Relaxed structures from a DFT study of interstitial H near the interface of amorphous La2O3 on amorphous HfO2

They can include metastable forms and reference structures, such as a clean host or a free molecule. Learned potentials proposed many of the starting structures, and made any amorphous part.

A periodic cell (HHf80La72O268, charge +1), relaxed in HSE06:
421
Lattice="11 11 0 -11 11 0 0 0 24.8596" pbc="T T T"
La -9.028 9.162 0.12
La 1.985 9.18 0.104
La 1.203 4.666 0.297
O 4.439 6.141 0.289
La 1.197 15.67 0.291
O 4.453 17.148 0.325
Hf -1.328 7.117 0.354
O -2.725 13.162 0.367
O 8.299 13.17 0.368
Hf -1.329 18.118 0.361
O 0.581 7.398 0.862
La -3.426 10.53 0.899
La 7.598 10.527 0.9
O -10.27 10.837 0.886
O 0.741 10.853 0.886
O 0.582 18.377 0.882
La -6.622 12.927 1.098
La 4.407 12.919 1.122
O 0.328 3.011 1.492
La -3.391 4.353 1.492
O -2.152 8.508 1.457
O 0.313 14.023 1.496
La -3.399 15.349 1.473
O -2.15 19.519 1.451
O -5.091 8.599 1.565
O 5.912 8.577 1.562
O -1.47 5.614 1.709
O -1.497 16.627 1.724
O -8.104 8.56 2.071
O 2.897 8.558 2.053
O -4.973 11.599 2.271
O 6.044 11.588 2.269
O 3.756 3.768 2.371
O 3.81 14.766 2.396
La 4.036 5.958 2.823
La 4.048 16.962 2.852
La 0.78 0.791 2.983
La 0.795 11.79 2.985
O -4.619 16.711 3.042
O -4.605 5.723 3.06
O -7.729 11.824 3.136
La -6.431 9.777 3.232
La 4.579 9.763 3.215
O 3.286 11.817 3.154
La 0.796 7.966 3.305
La 0.818 18.963 3.346
La -3.292 7.706 3.438
La -3.287 18.697 3.42
O -1.466 11.194 3.453
O 9.531 11.189 3.459
O -2.832 14.491 3.547
O -2.822 3.487 3.554
La -0.356 4.274 3.682
O 1.597 5.887 3.734
La -0.36 15.27 3.681
O 1.601 16.873 3.751
La -3.407 12.262 3.995
La 7.594 12.254 4.01
O 1.01 2.589 4.535
O -1.25 7.858 4.478
O -4.422 9.366 4.511
O 6.599 9.373 4.494
O -9.89 10.018 4.484
O 1.115 9.998 4.463
O 1.024 13.591 4.525
La -7.512 13.752 4.537
La 3.509 13.756 4.546
O -1.251 18.863 4.465
O 4.278 4.941 5.014
O -7.146 8.246 5.038
O 3.879 8.248 5.018
O 4.289 15.949 5.045
La -4.4 4.533 5.281
O -5.207 13.284 5.257
O 5.809 13.278 5.263
La -4.41 15.54 5.251
La -1.109 10.082 5.666
La 9.891 10.086 5.689
O -3.672 6.669 5.832
O -3.668 17.668 5.802
O -0.904 4.397 5.856
O -0.913 15.386 5.857
La -8.348 10.464 6.237
La 2.687 10.477 6.202
O -2.578 11.855 6.166
O 8.446 11.882 6.188
La 2.622 6.421 6.3
La 2.61 17.407 6.328
La -5.323 8.252 6.549
La 5.702 8.276 6.524
O 0.686 18.647 6.535
La -1.389 6.568 6.641
O 0.687 7.618 6.573
La -1.383 17.572 6.607
O 2.867 12.96 6.743
O -8.148 12.963 6.757
La 0.527 2.673 6.905
La 0.553 13.651 6.893
O -5.928 10.474 7.135
O 5.102 10.509 7.108
O 0.596 10.898 7.135
O -10.42 10.88 7.187
La -4.45 12.253 7.386
La 6.578 12.273 7.415
O 1.721 4.568 7.644
O 1.7 15.564 7.648
O -1.847 8.823 7.668
O -1.867 19.823 7.664
O 3.067 8.799 7.827
O 4.329 5.896 7.858
O -7.973 8.77 7.866
O -4.528 14.561 7.947
O 6.429 14.598 7.905
O 4.308 16.906 7.905
La -7.055 14.552 8.243
La 3.921 14.551 8.262
La 0.67 8.923 8.512
La 0.638 19.861 8.544
O -1.399 5.859 8.919
O -1.381 16.985 8.903
O -5.091 8.195 9.126
O 5.901 8.181 9.077
O 0.373 2.474 9.336
O 0.507 13.408 9.305
La -6.676 10.012 9.376
La 4.389 10.062 9.355
O 7.401 11.217 9.529
O -3.559 11.331 9.504
O -6.537 12.402 9.549
La -3.366 4.831 9.559
O 4.506 12.444 9.559
La -3.264 15.82 9.55
La 8.05 8.944 9.678
La -2.955 9.062 9.654
La 0.647 5.03 9.84
La 4.02 6.732 9.921
La 0.579 15.954 9.883
O 1.734 7.158 9.976
O -8.942 10.382 10.038
O 2.121 10.391 10.006
La 3.951 17.68 9.986
O 1.69 18.129 10.027
La -1.269 12.049 10.181
La 9.665 11.98 10.186
O 2.888 4.053 10.325
O -0.745 9.689 10.354
O 2.887 15.11 10.353
O -0.775 20.617 10.406
O -2.349 3.133 10.547
La -8.905 12.526 10.622
O -1.854 14.408 10.554
La 2.161 12.497 10.677
O -5.109 15.117 11.101
O 5.807 15.178 11.164
La -4.882 12.818 11.27
La 6.215 12.865 11.297
O 3.944 8.649 11.539
O -7.122 8.632 11.58
La 1.337 8.893 11.725
O -3.177 17.011 11.699
O -3.087 5.859 11.816
La 1.302 19.893 11.774
O -2.647 12.209 12.116
O 0.079 1.411 12.18
O 8.372 12.121 12.19
O 0.102 12.376 12.188
O 0.919 4.705 12.347
O 4.433 5.955 12.277
O -0.21 7.18 12.321
O -3.355 9.555 12.292
O -7.213 12.708 12.333
O 7.619 9.505 12.358
O 3.845 12.705 12.37
O 0.938 15.665 12.394
O 4.393 16.976 12.373
O -0.2 18.13 12.366
La 3.142 3.999 12.696
La 3.177 14.973 12.723
La -1.48 3.252 12.826
Hf -4.64 16.193 12.78
Hf -4.649 5.188 12.855
La -1.377 14.258 12.857
La -2.327 7.687 13.069
La -2.314 18.674 13.107
O 2.036 10.721 13.219
Hf -6.766 7.77 13.34
Hf 4.243 7.755 13.288
O -9.003 10.714 13.287
O 7.154 14.32 13.35
O -3.776 14.376 13.324
O 2.24 7.497 13.505
Hf -2.981 10.989 13.591
O -4.977 11.838 13.552
O 6.012 11.79 13.602
Hf 0.727 6.202 13.749
O -4.762 7.242 13.668
O 6.228 7.211 13.669
Hf 7.998 10.929 13.655
O 2.214 18.549 13.66
Hf 0.745 17.161 13.79
Hf 3.861 11.409 13.977
Hf -7.183 11.465 13.962
Hf 0.364 0.646 14.087
O -1.135 9.906 14.085
O 9.857 9.907 14.147
Hf 0.398 11.572 14.082
O 4.415 9.475 14.411
O -6.55 9.558 14.403
O -1.423 12.531 14.518
O -5.77 15.432 14.45
O 5.196 15.412 14.511
O -1.415 1.604 14.556
O 1.39 2.295 14.573
O 1.341 13.252 14.614
O -0.426 4.588 14.666
O -0.403 15.569 14.715
O 2.372 5.072 14.816
O -3.117 5.843 14.825
O -3.075 16.889 14.836
Hf -4.683 13.514 14.919
O 2.37 16.044 14.867
O -0.697 7.259 14.991
O -6.741 13.055 15.039
Hf 6.273 13.458 14.974
O -0.633 18.244 15.048
O 4.193 12.999 15.09
O -3.319 8.998 15.421
O 7.678 8.963 15.449
O -6.525 7.131 15.471
O 4.441 7.085 15.451
O -3.525 11.782 15.643
H 1.854 19.228 15.553
Hf 6.545 7.14 15.728
Hf -4.413 7.152 15.747
O 7.497 11.774 15.674
Hf 1.111 3.738 15.885
O 2.739 10.888 15.918
Hf 1.124 14.674 15.945
Hf -1.268 8.952 16.029
O -8.185 11.064 15.959
O -2.912 14.332 16.047
O -2.949 3.33 16.069
Hf 4.105 4.978 16.058
Hf -1.609 5.464 16.126
Hf 4.086 15.975 16.106
Hf -1.598 16.468 16.144
Hf -1.244 19.941 16.083
O 0.007 0.083 16.167
O -0.009 10.999 16.156
Hf 3.956 9.129 16.402
Hf -6.954 9.212 16.378
O 2.08 19.552 16.44
O 5.138 11.036 16.519
O -5.86 11.064 16.63
Hf -1.708 12.448 16.604
Hf 9.289 12.47 16.672
O 2.896 3.501 16.808
O 0.395 5.674 16.865
O 5.458 14.006 16.889
O -5.518 14.053 16.863
O 2.911 14.484 16.875
O 0.394 16.572 16.922
O -2.325 7.201 17.022
Hf 6.848 10.261 17.047
O -0.274 2.915 17.133
Hf -4.121 10.289 17.067
Hf -7.201 12.66 17.106
O -2.23 18.216 17.077
O -5.12 5.594 17.212
O 2.229 8.385 17.15
O -5.182 8.495 17.182
O 5.766 8.467 17.188
Hf 3.784 12.54 17.173
O -0.278 13.837 17.189
O -5.077 16.605 17.173
O 8.855 10.434 17.418
O -2.132 10.467 17.433
Hf 1.457 10.329 17.54
Hf -9.54 10.449 17.52
O 3.343 6.064 17.625
O 3.3 17.203 17.639
O -0.155 8.931 17.721
O -0.077 19.997 17.753
Hf -3.858 14.643 17.862
Hf 7.103 14.666 17.865
O -2.244 4.894 18.026
O -2.248 15.897 18.036
O -9.08 12.389 18.074
O 1.868 12.36 18.059
O -3.037 12.813 18.186
O 7.896 12.826 18.206
Hf 1.424 6.592 18.291
O -7.628 9.906 18.281
O 3.495 10.291 18.271
Hf 1.378 17.3 18.462
O -0.877 1.067 19.042
O 1.425 4.524 18.997
Hf -6.188 6.229 18.999
Hf 4.828 6.223 18.962
O -4.773 10.283 18.999
O 6.264 10.295 18.994
Hf 0.577 2.65 19.148
O -6.421 12.595 19.112
O 1.44 15.428 19.076
Hf -2.122 6.506 19.193
O -2.536 8.486 19.216
O 8.487 8.515 19.24
O 4.625 12.671 19.157
Hf 0.562 13.519 19.211
Hf -2.132 17.528 19.19
Hf -1.131 9.954 19.342
Hf 9.875 10.027 19.318
O -0.86 11.991 19.264
O -4.167 6.503 19.621
O -0.153 6.952 19.639
O 0.953 10.245 19.56
O -10.061 10.367 19.587
O -4.154 17.501 19.613
O -0.157 17.912 19.667
O 4.448 4.512 19.809
O 4.418 15.521 19.849
Hf -6.591 10.689 19.897
Hf 4.481 10.773 19.942
O -3.991 14.353 19.851
O 7.03 14.427 19.871
O 2.727 6.623 20.079
O -6.222 7.901 20.12
O 4.792 7.909 20.088
Hf -4.319 8.608 20.166
Hf 6.685 8.603 20.155
O 2.724 17.561 20.157
O -1.048 3.285 20.305
Hf 8.447 12.858 20.346
O -1.068 14.274 20.316
Hf -2.568 12.811 20.379
O 1.714 2.621 20.828
Hf 2.44 4.666 20.821
O -2.557 10.689 20.791
O 8.54 10.776 20.795
Hf -5.764 13.774 20.763
Hf 5.276 13.821 20.802
O 1.731 13.567 20.878
Hf 2.455 15.615 20.942
O -7.866 9.583 21.166
O 3.176 9.627 21.163
O -0.65 20.079 21.236
O -1.936 5.85 21.284
O -0.647 9.101 21.26
O -1.937 16.834 21.295
O -5.315 9.934 21.383
O 5.761 9.94 21.405
O 0.647 5.198 21.498
Hf -9.784 9.922 21.48
Hf 1.247 9.916 21.478
O 0.642 16.183 21.519
O -6.914 12.006 21.61
O 6.729 12.671 21.635
O 4.136 12.027 21.669
O -4.315 12.648 21.654
Hf 3.624 7.624 21.848
O -3.44 7.926 21.81
O 7.582 7.924 21.798
Hf -0.176 7.003 21.941
Hf -7.399 7.611 21.886
O -7.259 14.468 22.013
Hf -0.191 18.001 21.966
O 3.761 14.454 22.077
Hf -0.882 4.027 22.273
Hf -0.899 15.01 22.269
O -4.879 15.21 22.301
O 6.126 15.219 22.33
O -1.902 2.194 22.408
O 1.549 8.098 22.425
O -1.923 13.162 22.406
Hf -3.64 5.927 22.516
Hf 8.583 9.555 22.533
Hf -3.64 16.917 22.509
O 1.532 19.086 22.45
O 3.006 5.815 22.573
Hf -2.425 9.543 22.554
O -5.627 6.653 22.712
O 5.391 6.664 22.689
O -9.914 11.423 22.684
O 1.112 11.398 22.71
O 2.983 16.792 22.656
Hf -8.523 12.996 22.801
Hf 2.503 12.959 22.856
Hf -6.011 10.705 23.106
Hf 5.021 10.685 23.129
O 0.647 3.107 23.364
O -2.593 4.387 23.424
O -1.294 8.052 23.371
O 0.644 14.099 23.371
O -2.602 15.364 23.42
O -1.286 19.08 23.386
Hf -3.756 13.55 23.498
Hf 7.28 13.554 23.503
Hf 4.517 4.742 23.609
O 4.122 8.797 23.649
O -0.374 5.728 23.66
O -6.89 8.807 23.66
Hf 4.533 15.738 23.669
O -0.398 16.73 23.672
O -4.303 9.428 23.817
O 6.709 9.418 23.829
O -1.916 10.712 23.987
O 9.076 10.731 23.962
O 3.395 11.546 24.15
O -7.629 11.578 24.108
O -4.951 11.964 24.204
O 6.076 11.969 24.199
O 3.076 3.376 24.361
O 3.081 14.356 24.407
O -3.57 17.603 24.45
O -3.577 6.615 24.455
La -0.512 1.417 24.576
La -0.53 12.42 24.591
Hf -5.308 7.738 24.658
Hf 5.695 7.723 24.65
O -5.14 14.611 24.777
O 5.879 14.606 24.801

A periodic cell (HHf80La72O268, net moment 1 μB), relaxed in HSE06:
421
Lattice="11 11 0 -11 11 0 0 0 24.8596" pbc="T T T"
La -9.021 9.183 0.104
La 1.98 9.178 0.099
La 1.204 4.662 0.294
O 4.434 6.138 0.29
La 1.192 15.679 0.275
O 4.449 17.154 0.331
Hf -1.327 7.105 0.359
O -2.723 13.179 0.391
O 8.286 13.154 0.372
Hf -1.329 18.136 0.351
O 0.583 7.388 0.867
La -3.419 10.528 0.908
La 7.582 10.533 0.878
O -10.277 10.841 0.891
O 0.742 10.852 0.891
O 0.581 18.4 0.871
La -6.618 12.929 1.105
La 4.407 12.918 1.112
O -2.152 19.536 1.446
O 0.323 3.006 1.5
La -3.39 4.341 1.489
O -2.144 8.502 1.463
O 0.315 14.035 1.499
La -3.397 15.372 1.47
O -5.088 8.595 1.573
O 5.911 8.576 1.561
O -1.475 5.608 1.723
O -1.496 16.651 1.724
O -8.106 8.583 2.064
O 2.895 8.553 2.052
O -4.968 11.595 2.294
O 6.038 11.587 2.264
O 3.765 3.771 2.381
O 3.822 14.76 2.401
La 4.029 5.968 2.822
La 4.053 16.956 2.849
La 0.787 0.792 2.987
La 0.796 11.793 2.981
O -4.619 16.725 3.045
O -4.603 5.712 3.061
O -7.724 11.829 3.145
La -6.426 9.777 3.235
La 4.577 9.76 3.207
O 3.282 11.809 3.164
La 0.793 7.959 3.303
La 0.822 18.974 3.328
La -3.293 7.695 3.433
O -1.469 11.199 3.447
La -3.278 18.71 3.413
O 9.546 11.192 3.482
O -2.831 14.512 3.546
O -2.825 3.472 3.553
La -0.358 4.266 3.681
O 1.595 5.88 3.726
La -0.349 15.282 3.671
O 1.605 16.882 3.738
La 7.593 12.235 4.011
La -3.4 12.284 3.99
O 1.017 2.59 4.54
O -1.254 7.856 4.477
O -4.419 9.351 4.519
O 6.608 9.386 4.49
O -9.882 10.016 4.488
O 1.109 9.996 4.457
O 1.029 13.597 4.52
La -7.51 13.759 4.54
La 3.516 13.752 4.544
O -1.243 18.866 4.464
O 4.279 4.952 5.016
O -7.146 8.245 5.043
O 3.892 8.237 5.003
O 4.291 15.945 5.046
La -4.411 15.557 5.235
La -4.394 4.522 5.277
O -5.2 13.301 5.262
O 5.811 13.269 5.264
La -1.117 10.08 5.656
La 9.9 10.084 5.694
O -3.672 6.657 5.834
O -0.904 15.391 5.849
O -3.663 17.675 5.8
O -0.911 4.385 5.857
La -8.343 10.461 6.241
La 2.685 10.482 6.189
O -2.574 11.863 6.162
O 8.445 11.874 6.194
La 2.632 6.425 6.314
La 2.611 17.407 6.327
La -5.319 8.246 6.549
La 5.708 8.281 6.516
O 0.687 18.643 6.548
La -1.389 6.56 6.637
O 0.687 7.606 6.563
La -1.381 17.571 6.611
O 2.868 12.956 6.742
O -8.142 12.956 6.756
La 0.532 2.669 6.91
La 0.554 13.656 6.884
O -5.928 10.47 7.138
O 5.105 10.504 7.102
O 0.593 10.892 7.125
O -10.415 10.878 7.193
La -4.449 12.251 7.384
La 6.58 12.268 7.421
O 1.724 4.56 7.643
O 1.702 15.562 7.644
O -1.847 8.819 7.654
O -1.864 19.82 7.672
O 3.062 8.795 7.794
O 4.334 5.883 7.872
O -7.973 8.767 7.875
O 6.429 14.592 7.903
O 4.304 16.901 7.905
O -4.533 14.542 7.995
La -7.056 14.54 8.252
La 3.923 14.548 8.262
La 0.667 8.918 8.494
La 0.642 19.858 8.555
O -1.39 5.858 8.915
O -1.384 16.976 8.904
O -5.093 8.189 9.121
O 5.905 8.173 9.074
O 0.398 2.465 9.342
La 4.381 10.042 9.343
O 0.51 13.404 9.29
La -6.673 10.005 9.382
O 7.417 11.22 9.531
O -3.562 11.324 9.486
La -3.355 4.821 9.559
La -2.959 9.061 9.648
O -6.549 12.394 9.564
O 4.513 12.426 9.551
La -3.267 15.824 9.573
La 8.051 8.948 9.683
La 0.648 5.024 9.85
La 4.033 6.699 9.944
La 0.577 15.942 9.886
O 1.749 7.147 9.963
O 2.119 10.376 9.986
La 3.947 17.673 9.989
O 1.686 18.122 10.033
O -8.94 10.376 10.052
La -1.27 12.05 10.157
La 9.679 11.98 10.197
O 2.907 4.073 10.335
O -0.746 9.683 10.335
O 2.886 15.1 10.351
O -0.771 20.611 10.415
O -2.31 3.14 10.546
La -8.897 12.514 10.646
O -1.835 14.417 10.556
La 2.167 12.485 10.664
O -5.109 15.118 11.139
O 5.817 15.158 11.159
La -4.884 12.822 11.278
La 6.214 12.851 11.302
O 3.95 8.634 11.522
O -7.125 8.614 11.583
La 1.329 8.873 11.702
O -3.186 17.017 11.713
O -3.093 5.854 11.792
La 1.306 19.886 11.792
O -2.651 12.199 12.088
O 0.109 12.361 12.139
O 0.092 1.418 12.194
O 8.381 12.125 12.192
O 0.921 4.68 12.343
O 4.435 5.951 12.315
O -0.211 7.146 12.284
O -3.372 9.542 12.251
O -7.197 12.709 12.348
O 7.632 9.513 12.362
O 3.848 12.709 12.357
O 0.937 15.654 12.398
O 4.399 16.959 12.364
O -0.197 18.121 12.378
La 3.149 3.992 12.708
La 3.181 14.964 12.732
La -1.469 3.248 12.839
Hf -4.63 16.193 12.823
Hf -4.641 5.177 12.853
La -1.367 14.24 12.856
La -2.326 7.678 13.042
La -2.312 18.679 13.11
O 2.056 10.716 13.175
Hf -6.758 7.748 13.345
Hf 4.237 7.773 13.289
O -8.989 10.725 13.285
O 7.154 14.308 13.348
O -3.759 14.373 13.342
O 2.23 7.499 13.487
Hf -2.975 10.965 13.559
O -4.958 11.821 13.555
O 6.014 11.79 13.606
Hf 0.72 6.189 13.736
O -4.754 7.228 13.657
O 6.222 7.227 13.684
Hf 8.018 10.935 13.666
O 2.217 18.529 13.664
Hf 0.745 17.143 13.801
O -1.142 9.863 13.989
Hf 3.86 11.426 13.979
Hf -7.16 11.453 13.975
Hf 0.403 11.532 14.023
Hf 0.39 0.663 14.111
O 9.874 9.901 14.154
O -6.55 9.538 14.395
O 4.409 9.494 14.403
O -1.424 12.478 14.464
O -5.761 15.425 14.495
O 5.208 15.423 14.512
O -1.404 1.598 14.558
O 1.406 2.314 14.604
O 1.294 13.228 14.608
O -0.4 4.569 14.679
O -0.41 15.551 14.719
O 2.355 5.105 14.81
O -3.109 5.808 14.79
O -3.093 16.877 14.824
Hf -4.649 13.492 14.945
O 2.367 16.014 14.876
O -0.704 7.232 14.954
O -6.697 13.041 15.049
Hf 6.267 13.456 14.974
O 4.184 13.037 15.067
O -0.639 18.224 15.056
O 4.422 7.12 15.444
O -3.31 8.976 15.397
O 7.685 8.974 15.438
O -6.518 7.111 15.466
H 1.863 19.253 15.502
Hf -4.391 7.123 15.74
Hf 6.549 7.155 15.738
O -3.501 11.752 15.66
O 7.512 11.786 15.668
Hf 1.14 3.754 15.932
O 2.746 10.941 15.9
Hf 4.072 5.086 16.031
Hf -1.245 8.916 15.992
O -0.013 10.87 16.032
O -8.168 11.07 15.951
O -2.838 14.299 16.042
Hf 1.109 14.646 15.958
O -2.945 3.342 16.074
Hf -1.62 5.416 16.124
Hf 4.091 15.943 16.12
Hf -1.617 16.452 16.135
Hf -1.241 19.934 16.081
O 0.015 0.095 16.17
Hf -6.947 9.189 16.374
Hf 3.942 9.18 16.405
O 2.072 19.57 16.396
O 5.155 11.082 16.495
Hf -1.639 12.36 16.55
O -5.844 11.018 16.617
Hf 9.294 12.475 16.69
O 2.977 3.522 16.781
O 0.385 5.693 16.877
O -5.38 13.898 16.92
O 5.439 14.026 16.882
O 2.89 14.46 16.888
O 0.375 16.525 16.933
O -2.372 7.152 16.984
Hf 6.847 10.281 17.044
O -0.282 2.935 17.125
O 2.245 8.383 17.126
Hf -4.1 10.241 17.06
Hf -7.159 12.659 17.1
O -2.261 18.21 17.062
O -5.113 5.584 17.22
O -5.173 8.462 17.174
O 5.762 8.498 17.168
Hf 3.769 12.53 17.181
O -0.238 13.732 17.22
O -5.122 16.616 17.156
O -2.095 10.426 17.419
O 8.855 10.424 17.405
Hf 1.408 10.333 17.543
Hf -9.53 10.459 17.512
O 3.302 6.089 17.642
O 3.302 17.189 17.638
O -0.126 8.744 17.66
O -0.071 20.003 17.75
Hf -3.745 14.52 17.897
Hf 7.09 14.671 17.869
O -2.244 4.873 18.038
O -9.068 12.41 18.043
O -2.246 15.896 18.036
O 1.876 12.334 18.121
O 7.861 12.814 18.197
Hf 1.38 6.718 18.26
O -7.635 9.884 18.27
O 3.521 10.311 18.253
O -2.792 12.782 18.255
Hf 1.377 17.254 18.469
O -0.899 1.077 18.977
O 1.414 4.497 18.984
Hf 4.817 6.2 18.952
Hf -6.176 6.25 19.002
O -4.78 10.284 18.98
O 6.261 10.299 18.989
Hf 0.586 2.648 19.15
O -6.434 12.571 19.127
O 1.439 15.406 19.104
Hf -2.132 6.503 19.189
O -2.521 8.475 19.18
O 8.483 8.516 19.234
O 4.629 12.677 19.161
Hf -2.136 17.527 19.188
Hf -1.035 9.918 19.286
Hf 9.871 10.037 19.298
Hf 0.538 13.459 19.271
O 1.069 9.989 19.543
O -4.158 6.513 19.634
O -10.074 10.41 19.583
O -4.16 17.495 19.606
O -0.17 6.952 19.673
O -0.159 17.901 19.654
O 4.442 4.499 19.814
O -0.718 11.909 19.802
Hf -6.601 10.663 19.895
Hf 4.475 10.777 19.943
O -3.996 14.254 19.867
O 7.031 14.436 19.871
O 4.43 15.538 19.857
O 2.693 6.634 20.084
O -6.194 7.919 20.122
O 4.778 7.902 20.075
Hf 6.671 8.595 20.138
Hf -4.269 8.649 20.176
O 2.734 17.567 20.154
O -1.045 3.266 20.313
Hf 8.44 12.865 20.336
O -1.101 14.308 20.326
Hf -2.545 12.729 20.485
O 1.707 2.604 20.834
Hf 2.424 4.665 20.793
O -2.665 10.583 20.787
O 8.559 10.796 20.785
Hf -5.774 13.748 20.773
Hf 5.273 13.827 20.804
O 1.745 13.577 20.905
Hf 2.461 15.621 20.95
O -7.894 9.566 21.133
O 3.203 9.655 21.232
O -0.655 20.075 21.217
O -1.94 5.835 21.295
O -0.65 9.104 21.285
O -1.941 16.851 21.295
O -5.346 9.933 21.385
O 5.779 9.946 21.395
O 0.643 5.186 21.503
Hf -9.798 9.926 21.472
Hf 1.235 9.918 21.485
O 0.647 16.195 21.532
O -6.933 11.995 21.615
O 6.733 12.678 21.626
O 4.143 12.044 21.672
O -4.345 12.617 21.73
Hf 3.609 7.622 21.836
O -3.437 7.92 21.83
O 7.569 7.926 21.786
Hf -0.174 7.001 21.934
Hf -7.391 7.624 21.877
O -7.272 14.466 22.011
Hf -0.195 18.009 21.962
O 3.768 14.467 22.086
Hf -0.887 4.025 22.281
Hf -0.905 15.018 22.257
O -4.886 15.21 22.297
O 6.132 15.218 22.337
O -1.91 2.197 22.414
O 1.55 8.103 22.431
O -1.922 13.153 22.449
O 1.525 19.095 22.45
Hf -3.637 5.926 22.525
Hf 8.567 9.561 22.515
Hf -3.648 16.92 22.505
O 2.999 5.813 22.571
Hf -2.405 9.528 22.556
O -5.625 6.653 22.721
O 5.384 6.665 22.687
O -9.912 11.408 22.702
O 1.116 11.416 22.723
O 2.987 16.806 22.66
Hf -8.528 12.994 22.803
Hf 2.502 12.961 22.859
Hf -5.989 10.726 23.114
Hf 5.002 10.671 23.116
O 0.642 3.096 23.37
O -2.595 4.384 23.447
O -1.282 8.03 23.382
O 0.635 14.114 23.376
O -2.61 15.368 23.411
O -1.297 19.095 23.375
Hf -3.768 13.558 23.531
Hf 7.274 13.552 23.497
Hf 4.506 4.746 23.595
O -6.888 8.821 23.65
O -0.369 5.712 23.67
O 4.119 8.789 23.663
Hf 4.534 15.746 23.67
O -0.41 16.747 23.674
O -4.307 9.436 23.827
O 6.7 9.415 23.821
O 9.065 10.734 23.945
O -1.916 10.714 23.994
O -7.62 11.581 24.118
O 3.393 11.543 24.156
O 6.065 11.963 24.182
O -4.95 11.968 24.26
O 3.076 3.374 24.365
O 3.076 14.364 24.412
O -3.572 17.605 24.447
O -3.579 6.617 24.467
La -0.521 1.413 24.578
Hf 5.686 7.719 24.649
La -0.529 12.422 24.588
Hf -5.309 7.745 24.656
O -5.143 14.623 24.783
O 5.872 14.604 24.805
